Compound & Symmetry & System & Functional & Remark & Result \\
\hline
Ir(111) with one fcc-bound O atom per four top-layer Ir atoms (2×2 periodicity) & - & surface O atom (bonded to Ir, and to Si of the adsorbate; 0.8 Å above the adsorbate-free surface's top heavy atom) beside reacted SiBr4 (split into Br2Si (on Ir and O) and 2 × Br (on Ir)), coverage 0.98 per nm² & r²SCAN ΔSCF on r²SCAN+rVV10 geometries & its lab check passed, but had no case like this; other products may be lower & core-level O 1s binding energy (from the Fermi level, calibrated to one measured line) 529.16 eV \\
orthorhombic Hf0.5Zr0.5O2(100) slab supported on non-crystalline SiO2 & - & O atom (bonded to 1 Al at 1.74 Å and 1 Zr at 1.89 Å with an angle of 126°; bonded to the added Al; 0.5 Å into the orthorhombic Hf0.5Zr0.5O2 from the interface) at an O vacancy with 2 Al in place of Hf and Zr beside it (charge -2; 1.0 Å into the orthorhombic Hf0.5Zr0.5O2 from the interface) in a stack & HSE06 ΔSCF & atoms' shifts narrowly missed their lab check; one small model of the interface; the alloy is an ordered stand-in & core-level O 1s binding-energy shift (relative to the mean line inside the orthorhombic Hf0.5Zr0.5O2 without the defect) -1.23 eV \\
amorphous In-Ga oxide (In:Ga = 1:2) & - & O atom (bonded to 4 In at 2.12 to 2.23 Å), defect-free, quenched sample 4 & LAK on r²SCAN geometries & such values missed their lab check; a learned potential made the glass & quadrupole coupling C_Q of ¹⁷O 2.04 MHz \\
zinc-blende SeZn & - & vacant Zn site, net spin 1 μB at charge +1 and 0 μB at charge 0 & DFT-r2SCAN & the same atoms are lower as another defect; the spin is unsure; one charge would lose its carrier to a band; depends on the cell's size; such barriers missed their lab check, and real ones can be far lower & classical capture barrier from the configuration-coordinate curves (hole capture at charge 0) 0.05 eV; Marcus capture barrier (hole capture at charge 0) 0.04 eV \\
Sb in place of one Si atom 3.3 Å below the Ni/Si-terminated NiSi(010) surface & - & axes b < a < c & r²SCAN+rVV10 on rescaled rev-vdW-DF2 geometries & the same calculation in rev-vdW-DF2 missed its lab check on pure metals & substitution energy (Sb taken from gaseous SbH3 minus 3/2 H2, Si returned to solid Si) 0.16 eV; segregation energy (from the like site 5.0 Å deep, negative if this site is favored) -0.09 eV \\
α-cristobalite SiO2(101) with a single-silanol density of 4.9 nm⁻² & - & band of the Si-O stretch of OH bonded to Si (mixed with the motion of the slab's own bonds; the higher in wavenumber of 2 such; one mode per cell) at the reacting site after the step O-HfCl3* + H2O2 → O-HfCl2(OOH)* + HCl (earlier: HfCl4 binds at O-H and loses Cl as HCl), 1.6 nm² cell & DFT-PBEsol & the product may have lower forms & mean length of the stretching bonds 1.620 Å \\
the reaction 2 Ni(acac)2(g) + 14 Al(CH3)2Cl(g) + 13/2 H2(g) → Ni2Al3(s) + 4 Al(acac)(CH3)2(g) + 7 Al(CH3)Cl2(g) + 13 CH4(g) & - & acac: acetylacetonate & ωB97M(2) with measured sublimation enthalpies and rev-vdW-DF2's formation energy of the solid & the same calculation in ωB97M-V missed its lab check & reaction enthalpy at 298 K -17.72 eV \\
a-InGaZnO (In:Ga:Zn = 3:2:1) & - & O atom (bonded to 3 In and 1 Ga; 3.46 Å from the defect) at interstitial H (charge -1; as H on metal; nearest metals In at 1.8 Å, In at 1.9 Å, In at 2.7 Å, In at 3.0 Å and Zn at 3.2 Å) & DFT-r2SCAN & not checked against measurements; a learned potential made the glass; usually not the lowest form at this charge; without the cell's charged background, about 0.2 eV higher per unit of positive charge; with the core hole its sign may differ & initial-state O 1s binding-energy shift (relative to its element's mean in the defect-free film) -0.11 eV; initial-state O 1s binding-energy shift (relative to the same atom without the defect) -0.05 eV \\
GaN in the P63mc structure containing 6.1×10²⁰ hafnium impurities per cubic centimeter on 1.39% of the gallium lattice positions & - & periodic array of neutral dopants, at the undoped r2SCAN lattice, no spin-orbit coupling & DFT-r2SCAN & not checked against measurements & Fermi level above the conduction band edge 0.952 eV \\
fluorinated (-111)-oriented surface of monoclinic-phase HfO2 with fluorine at 18.3 atoms per square nanometre & - & one impact of a neutral 50 eV Xe atom, incident along the normal, aimed at a point 0.1 Å from the highest Hf atom, on a line that passes 0.54 Å from F 1.8 Å above the top and 0.10 Å from Hf at the top, slab at 0 K, depths below the host's highest atom, negative above it & r²SCAN molecular dynamics & one trajectory, not a mean & gain in potential energy (at 55.2 fs) 19.37 eV; gain in potential energy (at 63.6 fs) 19.98 eV; gain in potential energy (at 147.6 fs) 27.91 eV; gain in potential energy (at 189.5 fs) 24.61 eV; gain in potential energy (at 229.2 fs) 24.83 eV; gain in potential energy (at 305.4 fs) 16.69 eV \\
a single B adatom on Rh(100) & - & - & transition-state theory on RPBE with r²SCAN+rVV10's prefactor & the same calculation in r2SCAN+rVV10 missed its lab check on barriers; the saddle lies beneath the surface & rate per path of hopping in the easiest direction (25 °C) 3.3e-07 s⁻¹; rate per path of hopping in the easiest direction (100 °C) 0.0030 s⁻¹; rate per path of hopping in the easiest direction (250 °C) 100 s⁻¹; rate per path of hopping in the easiest direction (400 °C) 33000 s⁻¹ \\
hexagonal La2O3 & P-3m1 & F on O's site next to N on O's site, charge 0, on the O site with 6 La at 2.73 Å and the O site with 4 La at 2.37 to 2.45 Å, atom: N with 4 La at 2.33 to 2.41 Å and 3 O at 2.97 to 2.99 Å, part of the defect & DFT-r2SCAN & - & Bader charge of N (ground state) -1.71 e \\
Ta4N5 & I4/m & V migration by the interstitial mechanism & DFT-r2SCAN & not checked against measurements & migration barrier (along [001]) 5.19 eV; upper bound on the migration barrier (in all three dimensions) 5.20 eV; solution energy at the highest saddle (against bulk V) 5.13 eV \\
reaction Mo(PhEt)2* + O* → Mo(PhEt)* + cyclo[C(CH2CH3)(O)CHCHCHCHCH]* on Mo(110) & - & PhEt: ethylbenzene & harmonic transition-state theory on RPBE//rev-vdW-DF2 & an adsorbate's ring lies on the surface, and has nearly left its metal; the path may rise further; only an estimate, as no saddle converged & log10 of the backward rate constant in s⁻¹ (300 °C, per site at unit coverages) -5.6 \\
Al3Sc & Pm-3m & P migration by the interstitial mechanism & r²SCAN+rVV10 + harmonic transition-state theory on rescaled r²SCAN geometries and vibrations & not checked against measurements; most of the impurity would be trapped at vacancies, so a measured diffusivity would be lower & log10 of the diffusivity in m²/s (100 °C) -31.9 \\
gas-phase ligand exchange W((CH3)3CN)2(N(CH3)2)2 + AlH3 → WH((CH3)3CN)2(N(CH3)2) + AlH2(N(CH3)2) & - & - & transition-state theory with Eckart tunneling on PBE0-D3(BJ)//ωB97X-D3(BJ) (ωB97X-V for some structures) & not checked against measurements; in ωB97M-V at 300 °C it's limited by collisions, so only an upper bound; overstated, as the saddle lies below the reactants; the pair may be trapped as a complex & log10 of the rate constant in cm³ molecule⁻¹ s⁻¹ (100 °C, high-pressure limit) -9.4; log10 of the rate constant in cm³ molecule⁻¹ s⁻¹ (200 °C, high-pressure limit) -9.3; log10 of the rate constant in cm³ molecule⁻¹ s⁻¹ (300 °C, high-pressure limit) -9.3; log10 of the rate constant in cm³ molecule⁻¹ s⁻¹ (400 °C, high-pressure limit) -9.3 \\
the gas-phase ion-pair formation e⁻ + SeCl(OtBu) → SeCl⁻ + OtBu⁺ (rearranged) + e⁻ & - & - & ωB97M-V//ωB97X-D3(BJ) & not checked against measurements & thermochemical threshold energy at 0 K 5.79 eV \\
rhombohedral LaAlO3 & R-3c & F on O's site next to N on O's site, in its lowest form at each charge & DFT-r2SCAN & its two charges lie on unlike sites or axes; not checked against measurements & transition level above valence band (+1/0) 1.19 eV \\
HfO4Zr & Pc, no. 7 & substitutional Y on the Hf site complexed with substitutional W on the Hf site, an ordered alloy, in its lowest form at each charge & DFT-HSE06 & the supercell may bias an open shell's anisotropy; it may have changed its form; not checked against measurements & change in formation energy at +2% biaxial strain in the (001) plane (charge 0) -145 meV \\
4H-SiC & P63mc & F on C's site next to Ge on Si's site, 4H polytype, charge +3, on the C site with 4 Si at 1.88 to 1.90 Å and the Si site with 4 C at 1.89 to 1.90 Å, atom: C with 3 Si at 1.88 to 1.93 Å and 1 Ge at 1.89 Å, 1.9 Å from the defect & HSE06 ΔSCF on r²SCAN geometries & such values missed their lab check & core-level C 1s binding-energy shift (relative to the same site in the perfect crystal) 1.55 eV; core-level C 1s binding-energy shift (relative to the mean over C's sites in the perfect crystal) 1.57 eV \\
rutile GeO2, clean (110) surface & - & ordered monolayer of the phosphonic acid C10H6F17O3P (R-PO(OH)2 → RPO3H* + H*, R = 1H,1H,2H,2H-perfluorodecyl, H* on a surface anion), 3.74 molecules per nm², 2 per cell & r²SCAN+rVV10 on rev-vdW-DF2 geometries & not checked against measurements; sensitive to the slab's thickness; a proton has passed between the heads, so the equation gives their average form & reaction energy per molecule (from the uncoated surface and the gas, negative if favourable) -3.73 eV \\
Cu(111) surface, bare before 9.1 Cl per nm² were added & - & one impact of a neutral 35 eV Ar atom, incident along the normal, on a line that passes 0.84 Å from Cl 1.6 Å above the top and 0.17 Å from Cu 0.4 Å below the top, slab at 0 K, at the moment of the greatest force on the projectile & r²SCAN+rVV10 on r²SCAN geometries & not checked against measurements; one trajectory, not a mean & potential energy (relative to the slab at rest and the projectile far away) 12.83 eV \\
a-InGaZnO (In:Ga:Zn = 1:2:1) & - & Zn atom (bonded to 4 O at 2.00 to 2.05 Å), defect-free, quenched sample 7 & LAK on r²SCAN geometries & such values missed their lab check; a learned potential made the glass & quadrupole coupling C_Q of ⁶⁷Zn 10.3 MHz \\
gaseous ReF2 & - & name: rhenium difluoride & binary-encounter-Bethe (BEB) theory on G0W0 levels//ωB97X-D3(BJ) & not checked against measurements & electron-impact ionization rate coefficient (Maxwellian electrons, kT = 2 eV) 1.6e-16 m³/s; electron-impact ionization rate coefficient (Maxwellian electrons, kT = 3 eV) 1.4e-15 m³/s; electron-impact ionization rate coefficient (Maxwellian electrons, kT = 5 eV) 9.4e-15 m³/s; electron-impact ionization rate coefficient (Maxwellian electrons, kT = 10 eV) 5.1e-14 m³/s \\